Calculated properties

HSE06 on r2SCAN geometries predicts that an In atom (bonded to 5 O; 3.16 Å from the defect) at interstitial H (charge +1; as a hydroxyl; nearest metals In at 2.6 Å, In at 2.7 Å, In at 2.7 Å, In at 2.9 Å and In at 2.9 Å) in amorphous form of In$_{2}$O$_{3}$ (remark: such values missed their lab check, which had only other elements; a learned potential made the glass) has a quadrupole coupling constant C_Q of ¹¹⁵In of 287 MHz.
r2SCAN predicts that an In atom (bonded to 6 O; 2.45 Å from the defect) at interstitial H (charge +1; as a hydroxyl; nearest metals Zn at 2.4 Å, Ga at 2.4 Å, In at 2.4 Å, Zn at 2.6 Å and In at 2.7 Å) in amorphous In-Ga-Zn oxide (In:Ga:Zn = 2:1:3) (remark: such values missed their lab check, which had only other elements; a learned potential made the glass; includes a lasting rearrangement of the glass) has a quadrupole coupling constant C_Q of ¹¹⁵In of -182 MHz and an asymmetry parameter η of the electric field gradient tensor of 0.87.
HSE06 on r2SCAN geometries predicts that an In atom (bonded to 5 O at 2.04 to 2.20 Å) in amorphous In-Ga-Zn oxide (In:Ga:Zn = 3:1:1) (defect-free, quenched sample 6) (remark: such values missed their lab check, which had only other elements; a learned potential made the glass) has a quadrupole coupling constant C_Q of ¹¹⁵In of 340 MHz.
r2SCAN gives an In atom (bonded to 6 O; 2.82 Å from the defect) at interstitial H (charge -1; as a hydroxyl; nearest metals Ga at 2.3 Å, Ga at 2.4 Å, In at 2.8 Å, In at 2.8 Å and Zn at 2.9 Å) in amorphous In-Ga-Zn-O (In:Ga:Zn = 1:1:2) (remark: such values missed their lab check, which had only other elements; a learned potential made the glass; it may ionize in a larger cell; metals trap two of the electrons, and in HSE06 such forms are almost never as stable as charge +1; includes a lasting rearrangement of the glass) a quadrupole coupling constant C_Q of ¹¹⁵In of -84 MHz and an asymmetry parameter η of the electric field gradient tensor of 0.51.
r2SCAN predicts that an In atom (bonded to 5 O at 2.05 to 2.41 Å) in amorphous In-Ga-Zn-O (In:Ga:Zn = 5:1:3) (no defects, quench #6) (remark: such values missed their lab check, which had only other elements; a learned potential made the glass) has a quadrupole coupling constant C_Q of ¹¹⁵In of -246 MHz and an asymmetry parameter η of the electric field gradient tensor of 0.64.
LAK on r2SCAN geometries predicts that an In atom (bonded to 6 O; 2.82 Å from the defect) at interstitial H (charge -1; as a hydroxyl; nearest metals Zn at 2.1 Å, Zn at 2.4 Å, In at 2.7 Å, In at 2.8 Å and In at 2.9 Å) in amorphous In-Zn-O with In:Zn = 2:1 (remark: such values missed their lab check, which had only other elements; a learned potential made the glass; it may ionize in a larger cell; metals trap two of the electrons, and in HSE06 such forms are almost never as stable as charge +1; the sign means little, as η is near 1) has a quadrupole coupling constant C_Q of ¹¹⁵In of -185 MHz.
r2SCAN predicts that an In atom (bonded to 6 O at 2.15 to 2.41 Å) in amorphous In-Ga-Zn-O (In:Ga:Zn = 2:1:2) (no defects, quench #7) (remark: such values missed their lab check, which had only other elements; a learned potential made the glass; the sign means little, as η is near 1) has a quadrupole coupling constant C_Q of ¹¹⁵In of 151 MHz and an asymmetry parameter η of the electric field gradient tensor of 0.97.
HSE06 on r2SCAN geometries predicts that an In atom (bonded to 6 O; 2.65 Å from the defect) at interstitial H (charge -1; as a hydroxyl; nearest metals Zn at 2.3 Å, Ga at 2.5 Å, In at 2.7 Å, In at 3.0 Å and Ga at 3.1 Å) in amorphous In-Ga-Zn-O (In:Ga:Zn = 2:3:1) (remark: such values missed their lab check, which had only other elements; a learned potential made the glass; it may ionize in a larger cell; metals trap two of the electrons, and in HSE06 such forms are almost never as stable as charge +1; includes a lasting rearrangement of the glass) has a quadrupole coupling constant C_Q of ¹¹⁵In of 160 MHz.